First-principles data

Calculations on intermetallic Ti6HfAl [P-6m2, hexagonal] with DFT-HSE06 (remark: without LO-TO splitting) yield a highest Γ-point phonon frequency of 284 cm^-1.